RPBE ΔSCF on r2SCAN+rVV10 geometries run on bare Mo(110), surface Mo atom (bonded to 10 Mo, and to N of the adsorbate; 0.2 Å above the adsorbate-free surface's top heavy atom; one of 3 alike) beside intact adsorbed W(NtBu)2(NMe2)2, coverage 0.65 per nm² (remark: its lab check passed, but had no case like this; partly dissociated, with a bond stretched by over 18%; at best metastable, as a reacted form is lower) finished: Mo 3d5/2 binding energy (referenced to the Fermi level, calibrated to one measured line) = 227.84 eV, Mo 3d5/2 chemical shift referenced to the substrate's own Mo 3d5/2 line = -0.05 eV